First-principles data

We ran r²SCAN on CaAl12O19 in P63mc and found that its Froehlich coupling parameter of the electron polaron is 2.55, its E_b (electron polaron) is 189 meV, its polaron mass for electrons is 0.74 m₀, its Fröhlich electron-phonon coupling parameter for holes is 5.64 and its mean polar LO phonon energy is 72 meV. We ran r²SCAN on Ag2In2GeS6 in Cc and found that its Froehlich coupling parameter of the electron polaron is 0.834, its E_b (electron polaron) is 21 meV, its polaron mass for electrons is 0.28 m₀, its Fröhlich electron-phonon coupling parameter for holes is 1.86, its E_bind of the hole polaron is 46 meV and its m_pol (holes) is 1.6 m₀.